Computed values

When ScHf3N5 (#63) is calculated with r²SCAN, the calculated smallest valence-to-conduction band separation at the same k-point is 0.57 eV.
We ran HSE06+D3 on FeSnSe3 (#2) and found that its calculated smallest valence-to-conduction band separation at the same k-point is 1.00 eV and its ρ is 6.13 g/cm^3.
We ran r²SCAN on Cu2GeO5 (#2) and found that its calculated smallest valence-to-conduction band separation at the same k-point is 0.41 eV.
When Fr2NaBiBr6 (#225) is calculated with HSEsol, the calculated smallest valence-to-conduction band separation at the same k-point is 4.04 eV, the ρ is 5.18 g/cm^3 and the E_hull (compound itself excluded from the hull) is 4 meV per atom.
When Co2NBr (#5) is calculated with HSE, the calculated smallest valence-to-conduction band separation at the same k-point is 1.88 eV.
We ran r²SCAN on BaZrNbSe5 (#2) and found that its calculated smallest valence-to-conduction band separation at the same k-point is 0.30 eV.
We ran HSE on vanadium dioxide (#63) and found that its calculated smallest valence-to-conduction band separation at the same k-point is 2.37 eV, its ρ is 3.86 g/cm^3 and its E_hull (compound itself excluded from the hull) is 12 meV per atom. As measured, VO2 (P21/c) has a density of 4.65 g/cm³ (specific gravity).
We ran r²SCAN on LaAgRuO4 (#123) and found that its calculated smallest valence-to-conduction band separation at the same k-point is 1.13 eV.